DFT results

Crystal  Space group  System  Theory  Remark  Result
Pt4Zn3Ga  Pmmm, orthorhombic  -  DFT-r2SCAN  -  phonon-limited resistivity at 300 K 5 μΩ cm
MgNiO2  R-3m, rhombohedral  temperature: 300  r²SCAN+U  without scattering by spins  lattice thermal conductivity in its best direction at 300 K by the Boltzmann equation in r2SCAN+U 27.37 W/(m K); mean lattice thermal conductivity with one isotope of each element at 300 K by the Boltzmann equation in r2SCAN+U 27.37 W/(m K); lattice thermal conductivity along a at 300 K by the Boltzmann equation in r2SCAN+U 27.37 W/(m K); lattice thermal conductivity along b at 300 K by the Boltzmann equation in r2SCAN+U 27.37 W/(m K); lattice thermal conductivity along c at 300 K by the Boltzmann equation in r2SCAN+U 22.67 W/(m K)
K3CuO3  P-1  temperature: 300  Boltzmann equation in PET-MAD, on a structure that the potential relaxed and DFT didn't  -  mean lattice thermal conductivity at 300 K by the Boltzmann equation in a learned potential 1.46 W/(m K); lattice thermal conductivity in its best direction at 300 K by the Boltzmann equation in a learned potential 1.99 W/(m K); lattice thermal conductivity in its worst direction at 300 K by the Boltzmann equation in a learned potential 1.09 W/(m K); ratio of the best direction's lattice thermal conductivity to the worst's at 300 K by the Boltzmann equation in a learned potential 1.82; mean lattice thermal conductivity with one isotope of each element at 300 K by the Boltzmann equation in a learned potential 1.46 W/(m K); mean width of the phonons, as a share of their frequency, at 300 K by the Boltzmann equation in a learned potential 4.90 %
Mn5SiB2  I4/mcm  (102) surface  DFT-r2SCAN  -  work function 4.4 eV